Calculated properties

| Compound | Symmetry | Case | Theory | Result |
|---|---|---|---|---|
| Sm2Ru2O7 | Fd-3m | N substituting for O (next to 4 Sm), 1 in 28 | DFT (PBEsol) | density of states within about 0.4 eV of the Fermi level 1.545 states/eV per atom; spin polarisation near the Fermi level 67.78 %; net spin moment of the cell 36.18 μB; largest spin moment on one atom 4.978 μB |
| (100)-oriented CdS3Zn2 surface | Imm2, No. 44 | 7.7 Å thick layer | PET-MAD-S 1.6 (machine-learned potential) | surface energy 0.48 J/m² |